Calculated properties

Crystal & Symmetry & Theory & Remark & Result \\
\hline
orthorhombic barium palladium germanide (BaPd$_{2}$Ge) & Pmmn & r²SCAN+rVV10 & - & mean atomic volume 23.2 Å3/atom \\
monoclinic Er$_{5}$GeS$_{5}$ & C2/m & r2SCAN & - & mean atomic volume 23.0 Å3/atom \\
orthorhombic lanthanum indium telluride (La$_{3}$InTe$_{6}$) & Pnnm & r²SCAN+rVV10 & without LO-TO splitting & highest Γ-point phonon frequency 207 cm^-1 \\
BiScS3 & R3c & r²SCAN+rVV10 & - & BTE-calculated LTC along the a axis at room temperature using r2SCAN 2.40 W/(m·K); κ$_{lat}$,b (300 K, BTE, r2SCAN) 2.40 W/(m·K); phonon thermal conductivity along the c axis at room temperature from r2SCAN Boltzmann transport calculations 2.98 W/(m·K); Λ at κ$_{cum}$/κ$_{L}$ = 0.5 (r2SCAN phonon BTE, 300 K) 59.5 nm; direction-averaged phonon thermal conductivity of the isotopically pure crystal at room temperature from the Boltzmann transport equation with r2SCAN 2.59 W/(m·K); four-phonon scattering fraction for heat-carrying modes at room temperature from the Boltzmann transport equation with r2SCAN 8.7 % \\
monoclinic Ti$_{4}$Ge$_{3}$Si & P2$_{1}$/m & r2SCAN & - & ρ$_{ph}$(300 K) along the best-conducting direction (r2SCAN) 29.81 micro-ohm cm \\
monoclinic FeSbTe & P2$_{1}$/c & AMSET without the carriers' screening of phonons (r²SCAN's bands fitted to HSE06's, with spin-orbit coupling) & - & fraction of electron scattering due to polar phonons in the pure crystal at 600 K 72 %; AMSET peak σS² along the most favourable axis divided by σS² along the least favourable axis at equal n-type doping and 600 K 3.0; peak n-type thermoelectric power factor S²σ at 600 K along the most favorable axis, from AMSET 95.7 μW/(cm K²); electrical conductivity at an electron concentration of 10¹⁹ cm⁻³ and 600 K (AMSET) 17 S/cm; AMSET-calculated mobility at 600 K for an electron concentration of 10¹⁹ cm⁻³ 10 cm²/(V s) \\
cubic AlSr$_{2}$SbO$_{6}$ & Fm-3m & r2SCAN & - & magnetization M 0.00 μ_B/atom \\
tetragonal calcium gold sulfide (CaAu$_{2}$S$_{2}$) & I4$_{1}$/amd & HSE06 & - & highest Γ-point phonon frequency without LO–TO splitting (HSE06) 374 cm^-1; HSE06 Raman efficiency of the most intense line above 50 cm⁻¹ 361.3 10⁻⁹ per cm and steradian; HSE06 differential Raman cross section per unit volume summed over all non-LO lines above 50 cm⁻¹ 842.4 10⁻⁹ per cm and steradian; area of the most intense Raman band as a percentage of the total spectral area (HSE06) 43 % \\
monoclinic gallium sesquioxide & - & HSE06 & - & magnetization M 0.00 μ_B/atom \\
hexagonal InFeO$_{3}$ & - & r2SCAN & - & r²SCAN fraction of the positive part of CTE(300 K) compensated by modes with γ$_{i}$ < 0 3 %; fully quasi-harmonic mean linear thermal expansivity at room temperature computed with r2SCAN 6.0 ppm/K \\
monoclinic mercury cadmium sulfide (Hg$_{2}$CdS$_{3}$) & Cc & r²SCAN+rVV10 & - & bulk modulus B 62 GPa \\
cubic intermetallic Lu$_{4}$IrCd & F-43m & r2SCAN & - & enthalpy of formation -0.56 eV/atom \\